| crystal | symmetry | system | method | remark | result |
|---|---|---|---|---|---|
| gallium monoarsenide | F-43m, no. 216 | ordered alloy formed by replacing 1 out of every 8 Ga atoms with B, neutral Ga7BAs8 cell of symmetry F-43m, in shear on (111) along [11-2], other stresses relaxed | RPBE | not checked against measurements; earlier instabilities weren't tested | ideal shear strength (first maximum of the true stress) 5.32 GPa; critical engineering shear strain at the stress peak 28 %; solute-induced relative change in the ideal shear strength (ISS) of the host 0.3 % |
| ceric oxide | Fm-3m, no. 225 | fluorite-type structure, in shear on (111) along [11-2], other stresses relaxed | PBEsol | the same calculation in r2SCAN missed its lab check; in r2SCAN an instability sets in before the peak | ideal shear strength (first maximum of the true stress) 16.8 GPa |
| germanium | Fd-3m, no. 227 | in shear on (111) along [1-10], other stresses relaxed | r2SCAN | this method missed its lab check | ideal shear strength (first maximum of the true stress) 7.19 GPa; ratio of ideal shear strength to shear modulus 0.155 |
| elemental silicon | Fd-3m, no. 227 | ordered alloy formed by replacing 1 out of every 32 Si atoms with C, neutral Si31C cell of symmetry I-43m, in shear on (111) along [11-2], other stresses relaxed | HSE06 on r²SCAN geometries | not checked against measurements; a rough estimate, from a coarse k-mesh; earlier instabilities weren't tested | τ_ideal (est. at r2SCAN γ_peak) 10.5 GPa |
| LiNbO3 | R3c | LiNbO3-type structure, in shear on (11-20) along [1-100], other stresses relaxed | PBEsol | the same calculation in r2SCAN missed its lab check | ideal shear strength (first maximum of the true stress) 9.00 GPa |
| trisilicon tetranitride | P6_3/m, no. 176 | β-Si3N4-type structure, in shear on (01-10) along [2-1-10], other stresses relaxed | RPBE | the same calculation in r2SCAN missed its lab check | ideal shear strength (first maximum of the true stress) 19.0 GPa |
| zirconium boride | P6/mmm, no. 191 | AlB2-type structure, in shear on (0001) along [1-100], other stresses relaxed | PBEsol | the same calculation in r2SCAN missed its lab check; in r2SCAN an instability sets in before the peak | ideal shear strength (first maximum of the true stress) 43.9 GPa |
| carbon | Fd-3m, no. 227 | in shear on (111) along [-1-12], other stresses relaxed | HSE06 on r²SCAN geometries | the same calculation in r2SCAN missed its lab check | τ_ideal (est. at r2SCAN γ_peak) 147.8 GPa |
| elemental rhodium | Fm-3m, no. 225 | in shear on (001) along [100], other stresses relaxed | r2SCAN | this method missed its lab check | ideal shear strength (first maximum of the true stress) 18.4 GPa; ratio of ideal shear strength to shear modulus 0.093 |
| Cu | Fm-3m | under a constant hydrostatic tension of 2 GPa, in shear on (111) along [11-2], other stresses relaxed, stress and strain counted from the hydrostatic state | RPBE | not checked against measurements | ideal shear strength (first maximum of the true stress) 1.89 GPa; critical engineering shear strain at the stress peak 14 % |
| GaN | P63mc | ordered alloy with In on 1 of 6 Ga sites, wurtzite structure, neutral Ga5InN6 cell of symmetry P31m, in shear on (10-10) along [-12-10], other stresses relaxed | r2SCAN | not checked against measurements; earlier instabilities weren't tested | ideal shear strength (first maximum of the true stress) 17.7 GPa; critical engineering shear strain at the stress peak 28 %; solute-induced relative change in the ideal shear strength (ISS) of the host -14.2 % |
| AlN | P63mc | ordered alloy with Fe on 1 of 8 Al sites, wurtzite structure, neutral Al7FeN8 cell of symmetry P3m1, in shear on (10-10) along [-12-10], other stresses relaxed | HSE06 on r²SCAN geometries | not checked against measurements; earlier instabilities weren't tested | τ_ideal (est. at r2SCAN γ_peak) 17.7 GPa |
| gallium sesquioxide | C2/m, no. 12 | β-gallia-type structure, axes b < c < a, β = 104°, in shear on (100) along [001], other stresses relaxed | r2SCAN | this method missed its lab check | ideal shear strength (first maximum of the true stress) 16.4 GPa; ratio of ideal shear strength to shear modulus 0.193 |
| SiO2 | P3121 | α-quartz structure, in shear on (01-11) along [-12-1-3], other stresses relaxed | HSE06 on r²SCAN geometries | the same calculation in r2SCAN missed its lab check; another distortion may set in much earlier; the indices depend on the axes' setting, which may be turned 180° about c from the usual one | τ_ideal (est. at r2SCAN γ_peak) 14.9 GPa |
| ruthenium monoaluminide | Pm-3m, no. 221 | in shear on (112) along [-1-11], other stresses relaxed | PBEsol | the same calculation in r2SCAN missed its lab check; in r2SCAN an instability sets in before the peak | ideal shear strength (first maximum of the true stress) 16.2 GPa |
| aluminium | Fm-3m, no. 225 | in shear on (111) along [11-2], other stresses relaxed | RPBE | the same calculation in r2SCAN missed its lab check; in r2SCAN an instability sets in before the peak | ideal shear strength (first maximum of the true stress) 3.06 GPa |
| Ir | Fm-3m | in shear on (111) along [11-2], other stresses relaxed | r2SCAN | this method missed its lab check; in r2SCAN an instability sets in before the peak | ideal shear strength (first maximum of the true stress) 20.1 GPa; ratio of ideal shear strength to shear modulus 0.094 |
| elemental ruthenium | P6_3/mmc, no. 194 | in shear on (10-10) along [-12-10], other stresses relaxed | RPBE | the same calculation in r2SCAN missed its lab check; in r2SCAN an instability sets in before the peak | ideal shear strength (first maximum of the true stress) 21.2 GPa |
| SiC | F-43m | in shear on (111) along [-1-12], other stresses relaxed | r2SCAN | this method missed its lab check | ideal shear strength (first maximum of the true stress) 54.5 GPa; ratio of ideal shear strength to shear modulus 0.327 |
| titanium(III) nitride | Fm-3m, no. 225 | in shear on (001) along [110], other stresses relaxed | RPBE | the same calculation in r2SCAN missed its lab check | ideal shear strength (first maximum of the true stress) 31.9 GPa |
| indium monophosphide | F-43m, no. 216 | under a constant hydrostatic tension of 2 GPa, in shear on (111) along [11-2], other stresses relaxed, stress and strain counted from the hydrostatic state | HSE06 on r²SCAN geometries | not checked against measurements; another distortion may set in much earlier | τ_ideal (est. at r2SCAN γ_peak) 5.86 GPa |
| columbium | Im-3m, no. 229 | in shear on (123) along [11-1], other stresses relaxed | RPBE | the same calculation in r2SCAN missed its lab check | ideal shear strength (first maximum of the true stress) 8.68 GPa |
| lithium metatantalate | R3c, no. 161 | LiNbO3-type structure, in shear on (11-20) along [1-100], other stresses relaxed | HSE06 on r²SCAN geometries | the same calculation in r2SCAN missed its lab check; in r2SCAN an instability sets in before the peak | τ_ideal (est. at r2SCAN γ_peak) 11.1 GPa |
| tantalum(III) nitride | P-6m2, no. 187 | WC-type structure, in shear on (0001) along [2-1-10], other stresses relaxed | PBEsol | the same calculation in r2SCAN missed its lab check; in r2SCAN an instability sets in before the peak | ideal shear strength (first maximum of the true stress) 39.6 GPa |